DFT results

NbSb4V (space group Cm, no. 8) by DFT-r2SCAN → unit cell dimension a 10.16 angstrom, lattice constant b 3.646 angstrom, unit-cell parameter c 8.240 angstrom, ρ_calc 7.963 g/cm^3, mean nearest-neighbor separation 2.808 angstrom, cell angle beta (conventional cell) 120.5 degrees
Ti2Mo2S7Te (space group P3m1), neutral S vacancy (site 4 of 7), 36-atom cell by r2SCAN+D3(BJ)-ATM → DOS near EF (about ±0.4 eV) 0.371 states/eV per atom, spin polarization ratio near the Fermi energy 20.54 %, largest atomic spin magnetic moment 0.519 μB
InN7Sc5Y (space group Cm, no. 8), C on the N site (site 3 of 7), substituted fraction x = 1/28 by DFT-PBEsol → substitutional energy 3.9 eV
(11-20) As2LaPt2Sr surface (space group P-3m1, no. 164), d_slab = 6.4 Å by BEEF-vdW → vacuum work function 4.1 eV
AsP3, Te on the As site in a sheet, substituted fraction x = 1/12 by r2SCAN+rVV10 → total spin magnetic moment of the cell 1 μB, largest atomic spin magnetic moment 0.331 μB
(010) IrScY surface (space group Pnma, no. 62), d_slab = 12.7 Å by DFT-r2SCAN → surface energy per unit area 1.3 J m⁻²
Rb2Li2STe (space group P4mm) by DFT-r2SCAN → atomic volume 28 Å³/atom
CrRh (space group Cmmm, no. 65) by MACE-MPA-0 (machine-learned potential) → shear modulus (VRH average) 110.5 GPa, Young's modulus (Voigt–Reuss–Hill average) 281.0 GPa, ν (Hill average) 0.271, aggregate compressional wave velocity VP 5.986 km/s, polycrystalline shear wave velocity 3.353 km/s, Debye temperature from elastic wave velocities 471.6 K
Si2TaZr3 (space group Fmm2, no. 42), neutral Ta vacancy, simulation box of 36 atoms by DFT-HSE06 → DOS near EF (about ±0.4 eV) 0.414 states/eV per atom
CoGaMo4SSe7 (space group R3m, no. 160) by PBEsol+DMFT → largest screened d-shell local moment in the paramagnetic phase 1.596 μB, max. d-shell μ_inst 1.864 μB
Cu2ZnSnS4 (space group I-4), Si substituting for Sn, 12.5% Si by DFT-HSE06 → calculated largest energy gap near the Fermi level 1.544 eV, calculated occupied-unoccupied gap 1.544 eV
MoS6SnW, sheet by DFT-HSE06 → calculated largest energy gap near the Fermi level 0.984 eV, calculated occupied-unoccupied gap 0.984 eV
BrCl3Cs2Mg (space group Immm, no. 71) by revPBE0 → polycrystalline shear wave velocity 1.516 km/s, Debye temperature from elastic wave velocities 153.1 K
SrNi4In2 (space group I4/mcm), Pb substituting for In, 1 in 8 by rev-vdW-DF2 → DOS near EF (about ±0.4 eV) 0.936 states/eV per atom
GePt2Y (space group P63/mmc, no. 194) by vdW-DF3-opt1 → calculated bandgap 0.0 eV
Mn2FePdNi2 (space group P4mm), (110) surface, 7.7 Å film by DFT-r2SCAN → surface energy per unit area 1.9 J m⁻²
Al2Cu2Ni (space group R3m, no. 160), neutral antisite Al on the Cu sublattice (next to 3 Al, 6 Cu and 3 Ni), simulation box of 35 atoms by DFT-HSE06 → DOS near EF (about ±0.4 eV) 0.311 states/eV per atom
(110) C49 Si2Ti surface, d_slab = 17.0 Å by DFT-PBEsol → surface energy per unit area 2.1 J m⁻²
(10-10) Cu4LaSc surface (space group P6/mmm, no. 191), d_slab = 11.0 Å by DFT-r2SCAN → DOS near EF (about ±0.2 eV) 0.695 states/eV per atom
CoIrScZr (space group F-43m, no. 216) by DFT-PBEsol → magnetic moment 0.2 μ_B/atom
(001) Ag4O5Te surface (space group I4/m, no. 87), d_slab = 5.9 Å by DFT-HSE06 → calculated bandgap 1.0 eV
(11-20) Ni3PdPt2 surface (space group P3m1, no. 156), d_slab = 6.7 Å by WC → vacuum work function 4.7 eV
Ga4ScTi2 (space group I4/mmm, no. 139), neutral antisite Sc on the Ga sublattice, simulation box of 28 atoms by DFT-r2SCAN → average outward movement of the atoms coordinating the defect site 0.051 angstrom, maximum host-atom displacement Δr_max 0.215 angstrom
cubic perovskite FeO3Sr, Rh on the Sr site, substituted fraction x = 1/7 by r2SCAN+rVV10 → DOS near EF (about ±0.4 eV) 0.194 states/eV per atom, spin polarization ratio near the Fermi energy 10.23 %, total spin magnetic moment of the cell 28.68 μB, largest atomic spin magnetic moment 3.473 μB